First-principles data

r²SCAN+SOC gives the rhodium germanide Rh$_5$Ge$_3$ (Cmmm, No. 65) a density of states within about 0.2 eV of the Fermi level of 0.400 states/eV per atom.